Calculated properties

Calculations on hexagonal TiNbNi6 in #187 with r²SCAN yield an electronic density of states at the Fermi level N(EF) of 0.52 per eV per atom. Calculations on tetragonal Cs2VIBr5 in #107 with r2SCAN+U+rVV10 yield an E_hull of 69 meV per atom, a theoretical density of 4.52 g cm⁻³ and a ΔEf with SOC of -1.373 eV atom⁻¹. Calculations on cubic ScNiRhZn in #216 with r²SCAN yield an orbital-resolved DOS at EF for Sc 3d (eV⁻¹ per Sc atom) of 0.40, an orbital-resolved DOS at EF for Ni 3d (eV⁻¹ per Ni atom) of 0.53, an orbital-resolved DOS at EF for Rh 4d (eV⁻¹ per Rh atom) of 0.32 and an orbital-resolved DOS at EF for Zn 3d (eV⁻¹ per Zn atom) of 0.008. Calculations on orthorhombic SrGaF5 in #19 with r²SCAN yield a principal EFG component Vzz at the Sr site of 2.77 ×10²¹ V/m², an electric field gradient asymmetry η at the strontium nucleus of 0.88, an absolute value of eQV_zz/h at the strontium nucleus of 20.4 MHz, a highest-frequency Sr NQR line of 3.18 MHz, a principal EFG component Vzz at the Ga site of -5.06 ×10²¹ V/m² and an electric field gradient asymmetry η at the gallium nucleus of 0.21. With r2SCAN+U, we obtain for La2FeCrO6 in P21/c a band gap pressure coefficient of 0.9 meV/GPa, a calculated slope of Eg versus the natural logarithm of volume of -0.16 eV, a calculated dE_g^dir/d ln V of 0.00 eV, a fractional change in magnetic moment per fractional change in volume of 0.22 and a K of 179 GPa. With r2SCAN+rVV10, we obtain for trigonal GdYPI2 in #156 a shortest Y–P distance of 2.79 Å, a shortest Gd–P distance of 2.82 Å, a shortest Y–I distance of 3.12 Å and a shortest Gd–I distance of 3.14 Å. With r²SCAN, we obtain for V3WMn4 in Pmmm a fractional change in magnetic moment per fractional change in volume of 2.19 and a K of 103 GPa. Calculations on monoclinic K2SrUCl8 in #10 with r2SCAN+U yield a magnetic moment at the U site of 1.88 μ_B.